MgIrSn2 (Cmcm, orthorhombic) | r2SCAN+rVV10 | electronic DOS in a window of about ±0.2 eV centered on the Fermi energy 0.262 states/eV per atom
GaSCl (P21/m) | HSE06+D3 | theoretical energy gap 4.0 eV